When the aqueous cleavage of the Si-Sb bond of Si(OH)3-SbH2 (a cluster model of antimony-doped silicon) by HF (3 further explicit waters, etchant at 1 mol/L, associative path) is calculated with LC-ωPBE-D3(BJ)/SMD//B3LYP-D4 (remark: this method missed its lab check), the Gibbs free energy of activation ΔG‡ at 25 °C for the greatest climb from the reactants or any previously reached minimum is 59.0 kJ/mol and the log10 k (Eyring, per bond, k in s⁻¹, 25 °C, 1 M etchant) is 2.5.
We ran PBE0-D3(BJ)/SMD//B3LYP-D4 on the aqueous cleavage of the Al-N bond of AlCl2(H2O)-NHAl(OH)2(H2O) (a cluster model of AlN) by HCl (3 further explicit waters, etchant at 1 mol/L, its parts already together, a path on which the metal first binds the new group) (remark: this method missed its lab check; a structure keeps a stray imaginary mode; the metal has fewer neighbors than in many solids, so may react far more easily than its film; the metal may hold too few waters; ωB97M-V's barriers on metals are below measured ones; forms with a further bridge, which can be much lower, were left out) and found that its Gibbs free energy of activation ΔG‡ at 25 °C for the greatest climb from the reactants or any previously reached minimum is 80.5 kJ/mol and its per-bond log10 TST rate (rate in s⁻¹) for 1 M preassociated etchant at T = 25 °C is -1.3.
We ran ωB97M-V/C-PCM//B3LYP-D4 on the aqueous cleavage of the Si-N bond of Si(NH2)2-NH in the ring Si(NH2)2NH(SiH2NH) (a cluster model of silicon nitride) by water (helped by H3PO4) (3 further explicit waters, etchant at 1 mol/L, associative path) (remark: this method missed its lab check; ωB97M-V's Si-N barriers are far below those from measured etch rates) and found that its Gibbs free energy of activation ΔG‡ at 25 °C for the greatest climb from the reactants or any previously reached minimum is 18.2 kJ/mol and its log10 k (Eyring, per bond, k in s⁻¹, 25 °C, 1 M etchant) is 9.6.
When Si–N bond cleavage by F⁻ in the silicon nitride cluster model Si(NH2)2(OH)-NHSiH3 in aqueous solution (no further explicit waters, etchant at 1 mol/L, associative path) is calculated with LC-ωPBE-D3(BJ)/SMD//B3LYP-D4 (remark: this method missed its lab check; with so few waters the barrier may be far off; ωB97M-V's Si-N barriers are far below those from measured etch rates), the Gibbs free energy of activation ΔG‡ at 25 °C for the greatest climb from the reactants or any previously reached minimum is 83.2 kJ/mol and the log10 k (Eyring, per bond, k in s⁻¹, 25 °C, 1 M etchant) is -1.8.
When the aqueous cleavage of the Si-H bond of Si(OSiH3)2(SiH3)-H (a cluster model of silicon's native oxide) by HF with H3O⁺ (3 further explicit waters, etchant at 1 mol/L, its parts already together, associative path) is calculated with ωB97M-V/SMD//B3LYP-D4 (remark: this method missed its lab check), the Gibbs free energy of activation ΔG‡ at 25 °C for the greatest climb from the reactants or any previously reached minimum is 83.4 kJ/mol and the per-bond log10 TST rate (rate in s⁻¹) for 1 M preassociated etchant at T = 25 °C is -1.8.
When neutral hydrolysis in water of the Si–C linkage in SiF3–CH2F (cluster model of a low-k film as made or after plasma exposure) (3 further explicit waters, in pure water, associative path) is calculated with ωB97M-V/SMD//B3LYP-D4 (remark: this method missed its lab check), the Gibbs free energy of activation ΔG‡ at 25 °C for the greatest climb from the reactants or any previously reached minimum is 130.2 kJ/mol and the log10 of the Eyring rate constant per bond (s⁻¹) in pure water at 25 °C is -10.0.
When H3PO4-induced cleavage of the Sn-O bond in the Sn(OH)3-OZn(OH)(H2O)2 cluster model of an In, Ga, Zn or Sn oxide (e.g. IGZO or ITO), in aqueous solution (3 further explicit waters, etchant at 1 mol/L, a path on which the metal first binds the new group) is calculated with ωB97M-V/SMD//B3LYP-D4 (remark: this method missed its lab check; the metal has fewer neighbors than in many solids, so may react far more easily than its film; the metal may hold too few waters; ωB97M-V's barriers on metals are below measured ones; forms with a further bridge, which can be much lower, were left out), the Gibbs free energy of activation ΔG‡ at 25 °C for the greatest climb from the reactants or any previously reached minimum is 42.2 kJ/mol and the log10 k (Eyring, per bond, k in s⁻¹, 25 °C, 1 M etchant) is 5.4.
We ran LC-ωPBE-D3(BJ)/SMD//B3LYP-D4 on the Si-C bond-breaking step in wet etching of low-k SiCOH (modeled by the Si(OH)3-CH3 cluster) by HF in water (4 further explicit waters, etchant at 1 mol/L, an alternative to the lowest path found, associative path) (remark: this method missed its lab check) and found that its Gibbs free energy of activation ΔG‡ at 25 °C for the greatest climb from the reactants or any previously reached minimum is 171.8 kJ/mol.